Simulation summary

Task: estimate the DFT (r2SCAN) result for an O atom (bonded to 1 In, 1 Ga and 1 Zn; 3.00 Å from the defect) at interstitial H (charge +1; as a hydroxyl; nearest metals Ga at 2.5 Å, Ga at 2.6 Å, Zn at 2.6 Å, In at 2.7 Å and Ga at 2.9 Å) in InGaZnO$_4$ (amorphous, low density, 5.24 g/cm³) (remark: not checked against measurements; a learned potential made the glass; without the cell's charged background, about 0.2 eV higher per unit of positive charge; with the core hole its sign may differ).
Answer: O 1s binding energy shift in the initial-state approximation, relative to the O mean in the pristine film -0.50 eV and initial-state O 1s core-level binding energy shift relative to the same atom in the defect-free structure 0.01 eV